First-principles data

amorphous SiO2 with 4.1 OH per nm², reaction [C4H9O3P]H* + HfCp2Me2 → [C4H9O3P]Hf(C5H5)2Me* + CH4 (HfCp2Me2 = bis(cyclopentadienyl)dimethylhafnium) at a full inhibitor layer of butylphosphonic acid (bound by BuPO3H2 + OH* → PC4H10O3* + H2O; 3.4 per nm²), less one molecule per cell,, 1.45 nm² cell, gas at 10 Pa by transition-state theory on optB88-vdW//r2SCAN+rVV10 (remark: not checked against measurements; one patch of a glass that a learned potential made; the slab has a lower form; with estimated vibrations) → Arrhenius activation energy of the reaction from the adsorbed state at 250 °C 0.60 eV, common logarithm of the forward reaction rate coefficient (per second, from the adsorbed state) at 250 °C 5.9, log10 of the reverse rate constant in s⁻¹ at 250 °C -16.5, E<sub>A</sub> (Arrhenius) for volatile product desorption at 250 °C 0.29 eV, common logarithm of k<sub>des</sub> in s⁻¹ for the volatile product at 250 °C 9.7, lg of the reactive collision probability at the surface at 250 °C -2.0